Mo4S7Se (space group Cm, #8) was studied in HSE06+D3(BJ), where its theoretical Eg (direct) equals 1.944 eV and its mh* (harmonic average over directions) equals 0.634 m_e.